| formula | space group | system | method | remark | result | experimental value |
|---|---|---|---|---|---|---|
| PdNiIn4 | Fmmm | neutral point defect Ni_{i}, 24-atom host supercell | r²SCAN | - | maximum host-atom displacement 0.136 Å | - |
| beryllium sulfide (BeS) | P42/mnm | - | B3PW91 | - | computed energy gap 4.69 eV | BeS (F-43m): band gap 5.5 eV |
| Pd5InSb | P4/mmm | point defect Zn_{Pd} (12-fold site), 1-in-20 replacement | r²SCAN | - | DOS near E_F (about ±0.4 eV) 0.316 states/eV per atom | - |
| Li5Tl2 | R-3m | neutral Li vacancy (site 1 of 3), 28-atom cell | rVV10 | - | DOS near E_F (about ±0.4 eV) 0.359 states/eV per atom | - |
| MgY2S3 | P-3m1 | neutral point defect V_{S} (next to 6 Y), 24-atom simulation cell, with respect to the elemental phases | TM | doubtful: it includes the strain energy of another functional's geometry | defect formation energy 4.67 eV | - |
| NbMoRuC | P-6m2 | vanadium-for-Nb substitution, 1-in-8 replacement | r²SCAN+SOC | doubtful: it includes the strain energy of another functional's geometry | substitution energy E_sub -0.19 eV | - |
| In4AlAs5 | I-4 | (100) surface, 19.0 Å film | HSE | - | computed energy gap 1.44 eV | - |
| orthorhombic SiP2 | Pnma | sheet, 1 layer | r²SCAN+rVV10 | - | cleavage energy 0.32 J/m² | - |